{"formula": "Ca3PbTe4", "sg": "Pm-3m", "xc": "GGA-PBEsol", "remark": "doubtful", "ΔH_mix relative to CaTe (Fm-3m) and PbTe (Fm-3m) [meV per atom]": 14.77}